Computed values

Crystal; Symmetry; System; Functional; Remark; Computed band gap [eV]; lab value
Zn2SSe; P3m1; (11-20) surface, 7.9 Å film; HSE06; -; 3.41; -
SnPtS₂Se₂; Pm; ultrathin sheet, 1L; PBEsol; -; 0.87; -
Ag₃Pt intermetallic; Pm-3m; -; rev-vdW-DF2; -; 0.00; -
ordered InAs₀.₇₅Sb₀.₂₅; P3m1; -; HSE06; -; 0.00; -
thallium cadmium tin telluride (Tl₂CdSnTe₄); I-42m; (100) surface, film 13.0 angstroms in thickness; PBE; -; 0.84; -
hafnium oxide (HfO₂); -; (001) slab, approximately 10 Å thick, with S on the outermost O sites; PBEsol; -; 2.62; -
PNbO₄; Pna2₁; -; PBEsol; -; 2.23; -
ordered KBr₀.₅I₀.₅(110); P4/mmm; film 5.9 angstroms in thickness; PBE; -; 3.38; -
CdSnHg₂TeS₃; I4/mmm; -; PBE; -; 0.00; -
thallium selenide (TlSe); I4/mcm; (101) surface, film 5.2 angstroms in thickness; HSE03; doubtful: the cells may differ in a second way, such as a distortion that only some of them made, so their differences needn't come from the stated change; 1.53; bulk TlSe (I4/mcm): band gap 0.74 eV (298 K)
Ge2BiSbTe2Se3; Cm; -; LDA; -; 0.00; -
trigonal Te(10-11); -; film 19.2 angstroms in thickness; WC; -; 0.00; bulk Te (P3121): band gap 0.32 eV (298 K)
SnF2; Fm-3m; (111) surface, 16.7 Å film; LAK; -; 3.42; -
palladium zirconium silicide (Pd₄ZrSi); P-6; -; r2SCAN+rVV10; -; 0.00; -
ordered Mg₀.₅Zn₀.₅Te; P3m1; -; PBE; -; 1.33; -
zinc-blende ScN; -; -; LDA; -; 2.31; ScN (Fm-3m): band gap 0.9 eV